monoclinic N1 Ta1 V2 [C2/m], (001) slab, 11.2 Å thick
functional: r2SCAN
remark: doubtful
vacuum work function: 3.69 eV